| crystal | system | theory | remark | result |
|---|---|---|---|---|
| amorphous gallium zinc oxide with an atomic Ga:Zn ratio of 1:1 | O atom (bonded to 1 Ga and 2 Zn; 3.23 Å from the defect) at interstitial H (charge +1; as a hydroxyl; nearest metals Ga at 2.3 Å, Zn at 2.3 Å, Ga at 2.4 Å, Ga at 2.6 Å and Zn at 2.8 Å) | LAK on r2SCAN geometries | such values missed their lab check; a learned potential made the glass | ¹⁷O C_Q 4.67 MHz |
| (-111) facet of monoclinic HfO2 hydroxylated to 2.3 terminal and 2.3 bridging OH sites per nm² | band of the symmetric C-H stretch of CH3 bonded to C (one mode per cell) at the reacting site after the step OH* + EtSH → SEt* + H2O, cell covering 1.3 square nanometres | GGA-PBEsol | not checked against measurements; the product may have lower forms | infrared band strength per cell for out-of-plane polarisation 0.7 km/mol |
| interstitial H near the interface of SiO2 on the polar faces of GaN | N-face (000-1) GaN against a-SiO2, interface 2, 3.6 Å into the amorphous side, neighbours 1 O (charge +1) or 1 Ga (charge -1) | HSE | one site in one model | net spin magnetic moment in charge state -1 0.00 μB; nearest-neighbor distance of the H atom, to Ga, charge state -1 1.538 Å; IAO atomic charge of H for the defect in charge state -1 -0.17 e |
| near-interface N-Si2 dangling bond in the Si4O5N2/Si(001) system | 3.7 Å into the amorphous Si4O5N2 from interface 2, total charge 0, reaction: N• + H2 → N-H + H | RPBE + transition-state theory with a kT/h prefactor | one path at one site in one model; not checked against measurements | zero-point-corrected log10 of the reverse reaction rate in s⁻¹ at 125 °C 6.7; zero-point-corrected log10 of the reverse reaction rate in s⁻¹ at 400 °C 9.5 |